Computed values

We ran r2SCAN+rVV10 on TlPo₂ (Pnnm) and found that its density is 8.96 g/cm³, its energy above competing phases is 143 meV/atom, its cohesive energy is 2.42 eV/atom and its states at Fermi level is 0.37 per eV per atom. We ran DFT (r2SCAN) on Pt₂Hf₅N₄ (R3̄m) and found that its density is 15.03 g/cm³, its energy above competing phases is 156 meV/atom, its cohesive energy is 7.23 eV/atom and its states at Fermi level is 0.26 per eV per atom. When Pd₃PtGa₄ (R3) is calculated with DFT (r2SCAN), the density is 11.13 g/cm³, the energy above competing phases is -4 meV/atom, the cohesive energy is 4.33 eV/atom and the states at Fermi level is 0.24 per eV per atom. We ran DFT (r2SCAN) on Ti3Mo2N5 (P63/mmc) and found that its density is 6.93 g/cm³, its cohesive energy is 6.21 eV/atom and its states at Fermi level is 0.496 per eV per atom. When SrSn₂Se₅ (Pbam) is calculated with r2SCAN+rVV10, the density is 5.33 g/cm³, the energy above competing phases is 67 meV/atom and the cohesive energy is 3.66 eV/atom. When Ba₄Sr₁₂LaAsS₁₆ (I4/mmm) (no spin) is calculated with r2SCAN+rVV10, the density is 3.95 g/cm³ and the cohesive energy is 5.02 eV/atom. We ran DFT (r2SCAN) on Nb₂MoGe (P4₂/mmc) and found that its density is 9.04 g/cm³, its energy above competing phases is 69 meV/atom, its cohesive energy is 5.91 eV/atom and its states at Fermi level is 0.46 per eV per atom. When SmAgTe₂ (P3m1) is calculated with r2SCAN+rVV10, the density is 6.61 g/cm³ and the energy above competing phases is 38 meV/atom. When Dy₂O₂(O₂) (P3̄m1) is calculated with DFT (r2SCAN), the density is 7.95 g/cm³ and the energy above competing phases is 128 meV/atom. When Y₁₁ThTa₃TcO₂₈ (P1) is calculated with DFT (r2SCAN), the density is 6.49 g/cm³, the energy above competing phases is 20 meV/atom and the cohesive energy is 7.28 eV/atom. We ran DFT (r2SCAN) on Ti9CdTlB16 (P3m1) and found that its density is 5.76 g/cm³, its energy above competing phases is 28 meV/atom, its cohesive energy is 6.32 eV/atom and its states at Fermi level is 0.24 per eV per atom. When NaY₇Ag₂Si₆As₄ (Cm) is calculated with DFT (r2SCAN), the density is 5.01 g/cm³, the energy above competing phases is 47 meV/atom, the cohesive energy is 4.75 eV/atom and the states at Fermi level is 0.27 per eV per atom.